DFT results

formula; case; theory; remark; result
bond scission of adsorbed CHOH that gives HCO* and H* on iridium (100); -; RPBE//rev-vdW-DF2; not checked against measurements; reaction energy at infinite separation of the adsorbed species -0.33 eV
amorphous ZrO2; reaction Zr-O + H2S → Zr-SH + H-O of one molecule with one Zr-O bond, at one 2.23 Å bond picked for a low transition state, with the attacked Zr bonded to 6 O, and the leaving O to 4 Zr at angles of 96°, 100° and 121° to the bond; r²SCAN+rVV10; "this method missed its lab check on reaction energies; a learned potential made the glass; other bonds change too; the search is unsure in glasses with a metal; the attacked bond doesn't fully break"; energy change on reaction, starting from the free gas and the gas-free glass (negative when favoured) 0.33 eV
dissociation of adsorbed CH3NCHC(CH2)OH into adsorbed CH3NCHC(CH2)O and H on Ni/Si-terminated NiSi(010) (b < a < c setting); -; r²SCAN+rVV10//rev-vdW-DF2; not checked against measurements; reaction energy at infinite separation of the adsorbed species -1.02 eV
cleavage of SiH4* into SiH3* and H* on CsCl-structured RuSi(110) with Ru/Si termination and 14.4 preadsorbed Si per nm²; in-plane cell area 0.97 nm²; rev-vdW-DF2; "not checked against measurements; the surface itself rearranges"; reaction energy at infinite separation of the adsorbed species -0.46 eV
a-SiCN:H with 21 at.% H (modeled as Si46N32C26H28); reaction Si-N + HCl → Si-Cl + H-N of one molecule with one Si-N bond, lowest-lying among such bonds considered; rev-vdW-DF2 on r²SCAN+rVV10 geometries; "the same calculation in r2SCAN+rVV10 missed its lab check on reaction energies; the glass is a bond-switching model; this glass's gap and easiest reactions may be those of defects"; energy change on reaction, starting from the free gas and the gas-free glass (negative when favoured) -1.35 eV
H2O* + I* → HI* + OH* on ScSi(010) (axes c < a < b) with mixed Sc/Si termination; -; optB88-vdW//rev-vdW-DF2; not checked against measurements; reaction energy at infinite separation of the adsorbed species 1.04 eV
reaction RhF5* → RhF4* + F* on Si-terminated MnP-type RhSi(011) (axes b < a < c) precovered with 7.6 F per nm²; in-plane cell area 1.58 nm²; RPBE//rev-vdW-DF2; "this method puts whole depositions too far uphill; the surface itself rearranges; the layer rearranges into a higher form than its reference, and a lower one may exist; an adsorbed state may be short-lived; the search may have missed a lower arrangement of the layer"; reaction energy at infinite separation of the adsorbed species -3.26 eV
a-HfAl2O5; reaction Hf-O + H2 → Hf-H + H-O of one molecule with one Hf-O bond, one Hf–O bond (2.09 Å, chosen for a low saddle-point energy), Hf under attack 6-fold coordinated by O, leaving O shared by 2 Al and 1 Hf at 99° and 111° to the bond; PBE0-D3(BJ) on r²SCAN+rVV10 geometries; "the same calculation in r2SCAN+rVV10 missed its lab check on reaction energies; a learned potential made the glass; other bonds change too; the search is unsure in glasses with a metal; the attacked bond doesn't fully break"; energy change on reaction, starting from the free gas and the gas-free glass (negative when favoured) 0.88 eV
reaction Zr(CH3O)(MeCp)(CH3)* → Zr(MeCp)(CH3)* + CH3O* on Si-terminated ZrSi2(021) (axes c < a < b); -; RPBE//rev-vdW-DF2; this method puts whole depositions too far uphill; reaction energy at infinite separation of the adsorbed species -0.35 eV
SiH2Cl2* → SiH2Cl* + Cl* on Si-terminated NbSi2(10-12) with 13.7 Si/nm² preadsorbed; in-plane cell area 1.53 nm²; RPBE//rev-vdW-DF2; "not checked against measurements; the surface itself rearranges; the layer has a lower arrangement that the search missed"; reaction energy at infinite separation of the adsorbed species -1.10 eV
the reaction HF* → F* + H* on Al-terminated Al3Ti(110) precovered with 15.0 F per nm²; 1.4 nm² cell; r²SCAN+rVV10//rev-vdW-DF2; "not checked against measurements; the surface itself rearranges; the layer rearranges into a lower form than its reference; the layer rearranges into a higher form than its reference, and a lower one may exist; an adsorbed state may be short-lived; the layer has a lower arrangement that the search missed; may include a further rebuilding of the surface"; reaction energy at infinite separation of the adsorbed species -1.81 eV
reaction HI* → H* + I* on Rh(111) precovered with 1.3 hfac per nm²; 1.57 nm² cell, hfac: hexafluoroacetylacetonate; RPBE//rev-vdW-DF2; not checked against measurements; reaction energy at infinite separation of the adsorbed species -1.72 eV
reaction Cu(dmap)* → Cu(CH3N(CH2)CH2CH(CH3)O)* + H* on Al/Cu-terminated θ-CuAl2(101); dmap: 1-dimethylamino-2-propoxide; r²SCAN+rVV10//rev-vdW-DF2; "this method puts whole depositions too far uphill; the surface itself rearranges"; reaction energy at infinite separation of the adsorbed species 0.27 eV
reaction Ti(N(CH3)2)3(Cp)* + H* → Ti(N(CH3)2)3* + CpH* on Si-terminated TiSi(210) (axes b < c < a); -; RPBE//rev-vdW-DF2; this method puts whole depositions too far uphill; reaction energy at infinite separation of the adsorbed species -0.10 eV
Si3H8* decomposition to SiH3SiHSiH3* + H* over Co/Si-terminated CoSi(100) with 13.7 atoms/nm² of predeposited silicon; in-plane cell area 1.17 nm²; RPBE//rev-vdW-DF2; not checked against measurements; reaction energy at infinite separation of the adsorbed species -1.36 eV
(110) facet of MgF2; ligand transfer F* + SiCl(CH3)3 → Cl* + SiF(CH3)3, which hands Cl to a top Mg atom (originally bonded to 5 F), surface area of 1.58 nm² per cell; ωB97M-V//r²SCAN+rVV10; "not checked against measurements; the ligand ends on another atom"; "reaction energy from the separated reactants to the separated products -0.06 eV; desorption energy of the gaseous reaction product 0.65 eV"
α-cristobalite SiO2(101) with 4.9 single Si-OH groups per nm²; "reaction O-VO(OiPr)2* → O-VHO(OiPr)* + Me2C=O (β-hydride elimination; following O-H* + VO(OiPr)3 → O-VO(OiPr)2* + iPrOH; the grafted V is bonded to one O of the surface), A = 1.63 nm² per surface cell"; rev-vdW-DF2//r²SCAN+rVV10; not checked against measurements; "E_rxn to fully separated products 2.44 eV; ΔE_r at the best site identified, products at infinite separation 2.28 eV; energy of reaction to the adsorbed products (desorption not included) 1.66 eV; energy cost of desorbing the gaseous product from the surface 0.78 eV"
the reaction HCO* → CH* + O* on Si/Ti-terminated Ti5Si3(0001); -; optB88-vdW//rev-vdW-DF2; "not checked against measurements; the program warned about an electronic state; an adsorbed atom has sunk below the surface"; reaction energy at infinite separation of the adsorbed species -2.64 eV
amorphous organosilicate dielectric (SiCOH) averaging 0.33 methyl groups per silicon atom (simulated as Si30C10O55H30); reaction Si-O + HBr → Si-Br + H-O of one molecule with one Si-O bond, for one 1.62 Å Si–O bond chosen for its low-energy transition state, attacked Si coordinated by 4 O, leaving O by 2 Si, Si–O–Si angle 122°; r²SCAN on r²SCAN+rVV10 geometries; "the same calculation in r2SCAN+rVV10 missed its lab check on reaction energies; the glass is a bond-switching model; the attacked bond doesn't fully break"; energy change on reaction, starting from the free gas and the gas-free glass (negative when favoured) 0.61 eV
reaction Si2H6* → 2 SiH3* on Si-terminated PtSi(011) (axes b < a < c) precovered with 3.8 CH3 per nm²; in-plane cell area 1.58 nm²; optB88-vdW//rev-vdW-DF2; not checked against measurements; reaction energy at infinite separation of the adsorbed species -1.34 eV
H-covered Ge(001)-2×1; reaction H* + H* → H2(g) (recombinative desorption) at facing atoms of two dimer rows (Ge-H and Sn-H), 2.56 nm² cell; RPBE//r²SCAN+rVV10; not checked against measurements; "E_rxn to fully separated products 1.00 eV; energy of reaction to the adsorbed products (desorption not included) 1.05 eV; energy cost of desorbing the gaseous product from the surface -0.04 eV"
the reaction Si2H6* + Br* → SiH3SiH2* + HBr* on Si-terminated Mo3Si(110) precovered with 7.4 Br per nm²; 1.35 nm² cell; rev-vdW-DF2; "not checked against measurements; the layer rearranges into a higher form than its reference, and a lower one may exist; an adsorbed state may be short-lived"; reaction energy at infinite separation of the adsorbed species 0.27 eV
reaction MoH* + H* → Mo* + H2* on Mo/Si-terminated tetragonal MoSi2(110); -; RPBE//rev-vdW-DF2; this method puts whole depositions too far uphill; reaction energy at infinite separation of the adsorbed species 0.13 eV
H transfer to the surface (SiH3Cl* → SiH2Cl* + H*) on the Si-terminated TaSi2(10-12) slab with a preadsorbed Br layer of 7.9 atoms nm⁻²; in-plane cell area 1.53 nm²; optB88-vdW//rev-vdW-DF2; "not checked against measurements; the surface itself rearranges; an adsorbed state may be short-lived; the layer rearranges into a higher form than its reference, and a lower one may exist; the layer has a lower arrangement that the search missed; may include a further rebuilding of the surface"; reaction energy at infinite separation of the adsorbed species 0.26 eV
RuF5(ads) → RuF4(ads) + F(ads) on Al-terminated RuAl(100), CH3-precovered at 5.6 nm⁻²; in-plane cell area 1.07 nm²; optB88-vdW//rev-vdW-DF2; "this method puts whole depositions too far uphill; the layer rearranges into a higher form than its reference, and a lower one may exist"; reaction energy at infinite separation of the adsorbed species -1.67 eV
bare amorphous InGaZnO4; "etch step (*Br)(*O)2ZnBr → the surface without it + ZnBr2(g) (ZnBr2 leaving; once the site has reacted with 2 HBr), at the Zn that starts bonded to O at 1.92, O at 2.03, Br at 2.33 and Br at 2.63 Å, whose 1.92 Å bond breaks, whose 2.03 Å bond breaks, 1.16 nm² cell"; rev-vdW-DF2//r²SCAN+rVV10; "not checked against measurements; one patch of a glass that a learned potential made; other bonds change too"; "reaction energy (products separated) 1.71 eV; energy required to desorb the volatile reaction product 1.29 eV"
COH(ads) → OH(ads) + C(ads) on HfSi(210) with Si termination, indexed with axes b < c < a; -; r²SCAN+rVV10//rev-vdW-DF2; "not checked against measurements; the surface itself rearranges"; reaction energy at infinite separation of the adsorbed species -0.96 eV
C2H2* → 2 CH* on Al-terminated NiAl(100); -; RPBE//rev-vdW-DF2; not checked against measurements; reaction energy at infinite separation of the adsorbed species -0.23 eV
amorphous GeSe; reaction Ge-Se + CH3OH → Ge-OCH3 + H-Se of one molecule with one Ge-Se bond, mean over 3 typical bonds; PBE0-D3(BJ) on r²SCAN+rVV10 geometries; "the same calculation in r2SCAN+rVV10 missed its lab check on reaction energies; a learned potential made the glass; many such bonds gave no path; at some sites the search may have missed a lower form; at some sites it includes a lasting rearrangement of the glass"; energy change on reaction, starting from the free gas and the gas-free glass (negative when favoured) 1.63 eV
Si0.5Ge0.5(100)(2×1) with two H per dimer (one on each atom); etch step (*Si)2(*SiH)GeH → the surface without it + GeH2(g) (GeH2 leaving, with its neighbour's H), at the Ge that starts bonded to H at 1.54, Si at 2.40, Si at 2.41 and Si at 2.44 Å, whose 2.41 Å bond breaks, whose 2.40 Å bond breaks, whose 2.44 Å bond breaks, 1.22 nm² cell; RPBE//r²SCAN+rVV10; "r2SCAN+rVV10 missed its lab check on desorption; for the first to leave a perfect terrace; one random arrangement of the alloy; other bonds change too"; reaction energy (products separated) 4.41 eV
the reaction ZrCp2Cl2* + Al(N(CH3)2)2* → ZrCp2Cl* + Al(N(CH3)2)2Cl* on Al-terminated D023-ZrAl3(110); -; optB88-vdW//rev-vdW-DF2; this method puts whole depositions too far uphill; reaction energy at infinite separation of the adsorbed species -0.64 eV
Si-rich a-SiN:H with 13 at.% H (Si52N56H16 model); reaction Si-H + HCl → Si-Cl + H2 of one molecule with one Si-H bond, one site selected as typical, initial bond length 1.48 Å, attacked Si linked to 1 H and 3 N, leaving-group H to 1 Si; rev-vdW-DF2 on r²SCAN+rVV10 geometries; "the same calculation in r2SCAN+rVV10 missed its lab check on reaction energies; the glass is a bond-switching model"; ΔE_rxn (vs. free molecule + empty glass, by-product removed to the gas phase, negative = favourable) -0.83 eV